Compound	Space group	Case	Functional	Remark	Result
TiTaRu4Al2 (11-20) surface	R-3m	10.7 Å thick film	DFT-r2SCAN	-	work function φ 4.58 eV
CaMg2Bi2	P-3m1	neutral Bi vacancy, 30-atom cell, from the pure elements	DFT-PBEsol	doubtful	formation energy 2.72 eV
ilmenite-type LiNbO3 (10-11) surface	R-3	13.0 Å thick film	r2SCAN+D3(BJ)	-	surface energy per unit area 1.07 J/m^2
ordered AlP0.5As0.5 (11-20) surface	P3m1	9.9 Å thick film	PBE+D3	doubtful: it includes the strain energy of another functional's geometry	surface energy per unit area 0.92 J/m^2
CdMg2ZnO4	Pm	neutral magnesium vacancy defect (site 2 of 2), 32 atoms per supercell, pure elements as reference	DFT-PBEsol	-	formation energy 8.61 eV
TiCo2Al	P4/mmm	-	DFT (LDA)	-	D(E) averaged from about 0.2 eV below to about 0.2 eV above E_F 0.690 states/eV per atom; average Fermi velocity 2.827 10⁵ m/s
InGa5N6	R3	substitutional phosphorus on the nitrogen site (site 2 of 4), 1/12 substitution	DFT-PBE	-	length of lattice vector a 5.777 Å; unit-cell edge length c 16.25 Å; average distance from the dopant site to its 4 nearest neighbors 2.306 Å; volumetric strain based on volume per atom 5.066 %
monoclinic InSe	-	free-standing 2D crystal, layer number N = 1	PBE+D3(BJ)	-	electron effective mass 0.33 m_0